First-principles data

At the r2SCAN+U shifted to the HSE06 gap level, RbFeBP₂O₈(OH) in P2₁/c, no. 14 shows a direct optical absorption onset E_onset at 1 μm⁻¹ of 4.23 eV, a theoretical absorption threshold measured from the band-gap energy of 0.04 eV, a direct optical absorption onset E_onset at 10 μm⁻¹ of 4.40 eV, a direct absorption coefficient at 589 nm of 0.00 per μm and a photovoltaic efficiency limit of a 0.5 μm film from direct optical transitions of 0.0 %.
At the r2SCAN shifted to the HSE06 gap level, SrDyIO₆ in P3̄1c, no. 163 (remark: 4f levels left out) shows a direct optical absorption onset E_onset at 1 μm⁻¹ of 5.08 eV, a theoretical absorption threshold measured from the band-gap energy of 0.54 eV, a direct optical absorption onset E_onset at 10 μm⁻¹ of 5.51 eV, a direct absorption coefficient at 589 nm of 0.00 per μm and a photovoltaic efficiency limit of a 0.5 μm film from direct optical transitions of 0.0 %.
According to r2SCAN shifted to the HSE06 gap, thallium tetrafluoroaluminate in C2/c, no. 15 has a direct optical absorption onset E_onset at 1 μm⁻¹ of 5.60 eV, a theoretical absorption threshold measured from the band-gap energy of 0.10 eV, a direct optical absorption onset E_onset at 10 μm⁻¹ of 5.63 eV, a direct absorption coefficient at 589 nm of 0.00 per μm and a photovoltaic efficiency limit of a 0.5 μm film from direct optical transitions of 0.0 %.
At the r2SCAN+rVV10 shifted to the HSE06 gap level, C₆H₄Br₂O in P2₁/c, no. 14 shows a direct optical absorption onset E_onset at 1 μm⁻¹ of 4.77 eV, a theoretical absorption threshold measured from the band-gap energy of 0.15 eV, a direct optical absorption onset E_onset at 10 μm⁻¹ of 4.86 eV, a direct absorption coefficient at 589 nm of 0.00 per μm and a photovoltaic efficiency limit of a 0.5 μm film from direct optical transitions of 0.0 %.
At the r2SCAN+rVV10 shifted to the HSE06 gap level, C₈H₇BrO₂ in P2₁, no. 4 shows a direct optical absorption onset E_onset at 1 μm⁻¹ of 4.05 eV, a theoretical absorption threshold measured from the band-gap energy of 0.29 eV, a direct optical absorption onset E_onset at 10 μm⁻¹ of 4.06 eV, a direct absorption coefficient at 589 nm of 0.00 per μm and a photovoltaic efficiency limit of a 0.5 μm film from direct optical transitions of 0.0 %.
At the r2SCAN+rVV10 shifted to the HSE06 gap level, C11H19N3O3 in P1 shows a direct optical absorption onset E_onset at 1 μm⁻¹ of 6.32 eV, a theoretical absorption threshold measured from the band-gap energy of 0.16 eV, a direct optical absorption onset E_onset at 10 μm⁻¹ of 6.37 eV, a direct absorption coefficient at 589 nm of 0.00 per μm and a photovoltaic efficiency limit of a 0.5 μm film from direct optical transitions of 0.0 %.
At the r2SCAN shifted to the HSE06 gap level, Y₄Ti₃SnO₁₄ in R3̄m, no. 166 shows a direct optical absorption onset E_onset at 1 μm⁻¹ of 4.79 eV, a theoretical absorption threshold measured from the band-gap energy of 0.02 eV, a direct optical absorption onset E_onset at 10 μm⁻¹ of 4.92 eV, a direct absorption coefficient at 589 nm of 0.00 per μm and a photovoltaic efficiency limit of a 0.5 μm film from direct optical transitions of 0.0 %.
At the r2SCAN shifted to the HSE06 gap level, Rb2Pd3PtO6 in R-3m shows a direct optical absorption onset E_onset at 1 μm⁻¹ of 2.96 eV, a theoretical absorption threshold measured from the band-gap energy of 0.26 eV, a direct optical absorption onset E_onset at 10 μm⁻¹ of 3.78 eV, a direct absorption coefficient at 589 nm of 0.00 per μm and a photovoltaic efficiency limit of a 0.5 μm film from direct optical transitions of 4.3 %.